r²SCAN+rVV10 run on C22H24Eu2O16 (P-1, #2) finished: energy above hull = 112 meV/atom, cohesive energy = 5.10 eV/atom, density = 2.27 g/cm³
r2SCAN meta-GGA run on La2Am (R-3m) finished: states at the Fermi level per eV per atom of its element (La 5d) = 0.79, states at the Fermi level per eV per atom of its element (La 4f) = 0.090, states at the Fermi level per eV per atom of its element (Am 6d) = 0.54, states at the Fermi level per eV per atom of its element (Am 5f) = 0.30
r²SCAN+U run on Cu3MgFe4O12 (Im-3) finished: mean Bader charge (Cu) = 1.29 e, mean Bader charge (Mg) = 1.80 e, mean Bader charge (Fe) = 1.96 e, mean Bader charge (O) = -1.13 e
r2SCAN meta-GGA run on BaCuLaSi3 (Fmmm, #69) finished: energy of formation = -0.60 eV per atom
r²SCAN+rVV10 run on Br8CsGa2Hg (R-3, #148) finished: volume = 33.3 Å³ per atom
r²SCAN+rVV10 run on Ag2Se2Te (C2/m, #12) finished: reflectance (450 nm) = 49 %, reflectance (550 nm) = 46 %, reflectance (633 nm) = 43 %, reflectance (650 nm) = 43 %
r²SCAN+rVV10 run on Na2AgU2Se6 (C2/m) finished: mean electron mass = 2.90 electron masses
r2SCAN meta-GGA run on HfRh4Si2 (Pnma) finished: plasma frequency = 1.98 eV, rms Fermi velocity = 2.12 ×10⁵ m/s, resistivity times mean free path = 28.7 ×10⁻¹⁶ Ω m², lowest plasma frequency = 1.23 eV, highest plasma frequency = 2.59 eV, resistivity times mean free path along best axis = 17.9 ×10⁻¹⁶ Ω m²